crystal; case; functional; remark; σ_ion (total, electron impact, 10 eV) [Å²]; σ_ion (total, electron impact, 12 eV) [Å²]; σ_ion (total, electron impact, 15 eV) [Å²]; σ_ion (total, electron impact, 20 eV) [Å²]; σ_ion (total, electron impact, 30 eV) [Å²]; σ_ion (total, electron impact, 50 eV) [Å²]
gaseous SiMe(CF3); name: methyl(trifluoromethyl)silicon; binary-encounter-Bethe (BEB) theory on G0W0 levels//ωB97X-D3(BJ); not checked against measurements; 0.0768; 0.445; 1.14; 3.11; 6.61; 9.90
gaseous Zn(tBu)2; name: bis(tert-butyl)zinc; binary-encounter-Bethe (BEB) theory on G0W0 levels//ωB97X-D3(BJ); not checked against measurements; 0.440; 1.27; 3.95; 10.0; 18.7; 25.6
gaseous ZnH(tBu); name: (tert-butyl)hydridozinc; binary-encounter-Bethe (BEB) theory on G0W0 levels//ωB97X-D3(BJ); not checked against measurements; 0.214; 0.666; 2.25; 5.66; 10.5; 14.4
gaseous MoCl2(OMe); name: dichloro(methoxo)molybdenum; binary-encounter-Bethe (BEB) theory on G0W0 levels//ωB97X-D3(BJ); not checked against measurements; 0.187; 0.662; 2.87; 6.72; 11.9; 16.0
gaseous ZrCl3(OPh); name: trichloro(phenoxo)zirconium; binary-encounter-Bethe (BEB) theory on G0W0 levels//ωB97X-D3(BJ); not checked against measurements; 0.187; 0.864; 4.27; 10.9; 20.1; 27.6
gaseous PI2; name: phosphorus diiodide; binary-encounter-Bethe (BEB) theory on G0W0 levels//ωB97X-D3(BJ); not checked against measurements; 0.320; 1.91; 4.95; 8.79; 13.1; 15.2
gaseous WCl5(NiPr2); name: pentachloro(diisopropylamido)tungsten; binary-encounter-Bethe (BEB) theory on Hartree-Fock orbitals with an ωB97M-V threshold; not checked against measurements; 0.0736; 0.498; 3.32; 11.3; 23.1; 33.3
gaseous YI2(OH); name: hydroxodiiodoyttrium; binary-encounter-Bethe (BEB) theory on G0W0 levels//ωB97X-D3(BJ); not checked against measurements; 0.167; 2.41; 5.96; 10.3; 15.1; 17.8
gaseous RhO2; name: rhodium dioxide; binary-encounter-Bethe (BEB) theory on G0W0 levels//ωB97X-D3(BJ); not checked against measurements; 0.00328; 0.145; 0.914; 2.59; 4.99; 7.22